First-principles data

DFT (PBE) gives HfVMoSi₆ (space group No. 3) an E_form of -0.45 eV per atom.

DFT (r2SCAN) predicts that LaYPt4Si4 (space group Cmmm) (-1% uniaxial strain along [100]) has a unit-cell edge length a of 5.993 angstrom, a b-axis length of 9.962 angstrom, a lattice parameter c of 6.084 angstrom, a mass density of 10.24 g/cm^3, a mean distance to the closest neighbouring atom of 2.583 angstrom and a shortest Pt nearest-neighbour distance of 2.403 angstrom.

DFT (PBE) gives HfZrTi₂Si₄ (space group No. 6) (+1% biaxial strain in the (001) plane, other dimensions held) an electronic DOS in a window of about ±0.2 eV centered on the Fermi energy of 0.300 states/eV per atom, an energy relative to the unstrained structure of 3.353 meV atom⁻¹ and a direction-averaged in-plane stress σ_ip (positive for tension) of 3.309 GPa.

r²SCAN+rVV10 gives NbPtSe₂Te₂ (space group No. 10) (at 0.5 GPa) an electronic DOS in a window of about ±0.2 eV centered on the Fermi energy of 0.684 states/eV per atom.